Calculated properties

| formula | system | method | remark | Zr 3d5/2 BE shift from the substrate signal [eV] | initial-state term of ΔEB(Zr 3d5/2) relative to the substrate line [eV] | final-state term of ΔEB(Zr 3d5/2) relative to the substrate peak [eV] |
|---|---|---|---|---|---|---|
| ZrO2(-111) (monoclinic, clean surface) | surface Zr atom (bonded to 6 O, and to N of the adsorbate; 0.8 Å below the adsorbate-free surface's top heavy atom; one of 2 alike) beside intact adsorbed SiH2(NHtBu)2, 0.75 nm⁻² coverage | r2SCAN ΔSCF on r2SCAN+rVV10 geometries | its lab check passed, but had no case like this; less sure for a transition metal in a compound | -0.07 | -0.09 | 0.02 |